DFT results

Pa2O4S [R-3m] (gap: HSE06, wavelength: 589, thickness: 500) was studied in r2SCAN with independent particles and HSE06's gap, at long wavelengths, where its long-wavelength refractive index (IPA) equals 2.82 and its independent-particle birefringence Δn in the long-wavelength limit equals 0.023.
K2FeAuF6 [Fm-3m, no. 225] (gap: HSE06, wavelength: 589, thickness: 500) was studied in r2SCAN+U with independent particles and HSE06's gap, at long wavelengths, where its long-wavelength refractive index (IPA) equals 1.65 and its independent-particle birefringence Δn in the long-wavelength limit equals 0.008.
Within r2SCAN+rVV10 with independent particles and HSE06's gap, at long wavelengths, Ba2ScVO6 [Fm-3m, no. 225] (gap: HSE06, wavelength: 589, thickness: 500) is found to have a long-wavelength refractive index (IPA) of 2.35 and an independent-particle birefringence Δn in the long-wavelength limit of 0.000.
Na2MgIn2S5 [R3m, no. 160] (gap: HSE06, wavelength: 589, thickness: 500) was studied in r2SCAN+rVV10 with independent particles and HSE06's gap, at long wavelengths, where its long-wavelength refractive index (IPA) equals 2.33 and its independent-particle birefringence Δn in the long-wavelength limit equals 0.047.
K2LiTlCl6 [Fm-3m] (gap: HSE06, wavelength: 589, thickness: 500) was studied in r2SCAN+rVV10 with independent particles and HSE06's gap, at long wavelengths, where its long-wavelength refractive index (IPA) equals 1.78 and its independent-particle birefringence Δn in the long-wavelength limit equals 0.000.
PrLuO3 [Cmcm, no. 63] (gap: HSE06, wavelength: 589, thickness: 500) was studied in PBE with independent particles and HSE06's gap, at long wavelengths, where its long-wavelength refractive index (IPA) equals 2.11 and its independent-particle birefringence Δn in the long-wavelength limit equals 0.092.
TlCu2NbS4 [Ama2, no. 40] (gap: HSE06, wavelength: 470, thickness: 500) was studied in r2SCAN+rVV10 with independent particles and HSE06's gap, at long wavelengths, where its long-wavelength refractive index (IPA) equals 2.66 and its independent-particle birefringence Δn in the long-wavelength limit equals 0.153.
Within r2SCAN with independent particles and G0W0's gap, at long wavelengths, NaScP2Se6 [P-31c] (gap: G0W0, wavelength: 365, thickness: 500) is found to have a long-wavelength refractive index (IPA) of 2.39 and an independent-particle birefringence Δn in the long-wavelength limit of 0.285.
Within r2SCAN+rVV10 with independent particles and G0W0's gap, at long wavelengths, Lu2CdSe4 [Fd-3m] (gap: G0W0, wavelength: 589, thickness: 500) is found to have a long-wavelength refractive index (IPA) of 2.44 and an independent-particle birefringence Δn in the long-wavelength limit of 0.000.
SrCuSF [P4/nmm, no. 129] (gap: HSE06, wavelength: 589, thickness: 500) was studied in r2SCAN+rVV10 with independent particles and HSE06's gap, at long wavelengths, where its long-wavelength refractive index (IPA) equals 2.21 and its independent-particle birefringence Δn in the long-wavelength limit equals 0.117.
Within r2SCAN+rVV10 with independent particles and HSE06's gap, at long wavelengths, Ba2SbBSe5 [C2, no. 5] (gap: HSE06, wavelength: 589, thickness: 500) is found to have a long-wavelength refractive index (IPA) of 2.42 and an independent-particle birefringence Δn in the long-wavelength limit of 0.245.
FeO (iron monoxide) [C2/m, no. 12] (gap: HSE06, wavelength: 589, thickness: 500) was studied in r2SCAN+U with independent particles and HSE06's gap, at long wavelengths, where its long-wavelength refractive index (IPA) equals 1.79 and its independent-particle birefringence Δn in the long-wavelength limit equals 0.102. As measured, FeO (wuestite, Fm-3m) has a refractive index of 2.3 (at 589 nm).
YTh2SiN5 [Pna21] (gap: G0W0, wavelength: 589, thickness: 500) was studied in r2SCAN with independent particles and G0W0's gap, at long wavelengths, where its long-wavelength refractive index (IPA) equals 2.64 and its independent-particle birefringence Δn in the long-wavelength limit equals 0.024.
Li2Sn3O7 [C2/m, no. 12] (gap: HSE06, wavelength: 589, thickness: 500) was studied in r2SCAN+rVV10 with independent particles and HSE06's gap, at long wavelengths, where its long-wavelength refractive index (IPA) equals 1.85 and its independent-particle birefringence Δn in the long-wavelength limit equals 0.116.
BaCdS2 [Pnma, no. 62] (gap: G0W0, wavelength: 589, thickness: 500) was studied in r2SCAN+rVV10 with independent particles and G0W0's gap, at long wavelengths, where its long-wavelength refractive index (IPA) equals 2.29 and its independent-particle birefringence Δn in the long-wavelength limit equals 0.010.